We ran HSE06 on Li4Cd2As2S (P-3m1) and found that its calculated band-gap energy is 1.62 eV.